Formula  Space group  Case  Method  Result  experiment
C16H12N8Se2  P-1  under 1.5 GPa pressure  SCAN0  calculated band gap 3.66 eV  -
Ag5Au2  I4/mmm  (100)-plane biaxial strain: +1%  DFT-HSE06  average volume per atom 17.9 Å³ per atom  -
ordered Ge0.5Si3.5C  Imm2  -  DFT-HSE06  electronic density of states near the Fermi level (within about 0.2 eV) 0.043 states/eV per atom  -
HgGaF5  Immm  -  DFT-PBEsol  average volume per atom 15.0 Å³ per atom  -
Ti2Cr2N3  I4/mmm  under +6.75% shear between [110] and [001]  PBEsol+DMFT  calculated band gap 0.00 eV  -
Sn4Ge4SeSTe6  Pm  -  DFT-HSE06  average volume per atom 28.5 Å³ per atom  -
SrO2 (strontium peroxide)  Pnma  (001)-plane biaxial strain: -0.8%  DFT-PBEsol  cell length a 8.116 angstrom; unit-cell edge length b 4.829 angstrom; c 5.218 angstrom; volumetric mass density 3.885 g/cc; average nearest-neighbor distance 1.819 angstrom; shortest O–neighbor distance in the first coordination shell 1.486 angstrom  unstrained SrO2 (tetragonal, I4/mmm): density = 4.78 g/cm³ (298 K)
C2H5O3Re  P21/c  under 6 GPa pressure  HSE06+D3  longest O bond length in the first coordination shell 1.702 angstrom; relative volume variation -22.72 %  -
MgCu7O8  Cm  -  DFT-r2SCAN  E_f -0.82 eV/atom  -
InGa4N3Sb2  Imm2  -  MACE-MPA-0 (machine-learned potential)  E_f -0.06 eV/atom  -
CoSnCl6  R-3  -  DFT-r2SCAN  G_Hill 22.68 GPa; Young's modulus (Voigt–Reuss–Hill average) 55.44 GPa; elastic stiffness c11 54.52 GPa; elastic stiffness c12 12.61 GPa; elastic stiffness c13 24.17 GPa; elastic stiffness c33 78.47 GPa  -
MgCu3  Pmmn  -  PET-MAD-S 1.6 (machine-learned potential)  E_f -0.04 eV/atom  -
Zr2GeAs3  P-4m2  -  PET-MAD-S 1.6 (machine-learned potential)  compression modulus 96 GPa  -
La2NiGa4Ge2  I4/mmm  -  MACE-MPA-0 (machine-learned potential)  compression modulus 65 GPa  -
TiNbAl6  Cmme  -  DFT-r2SCAN  cell length a 5.409 angstrom; unit-cell edge length b 8.575 angstrom; c 10.82 angstrom; volumetric mass density 4.007 g/cc; average nearest-neighbor distance 2.695 angstrom; shortest Al–neighbor distance in the first coordination shell 2.681 angstrom  -
Hf3Ta2C3N2  I4/mmm  -  DFT-PBEsol  lowest zone-centre optic mode frequency (negative when imaginary) 91.75 1/cm  -